DFT results

We ran HSE on Rb$_3$Sb$_7$ [P6$_3$] and found that its calculated band gap is 1.7 eV.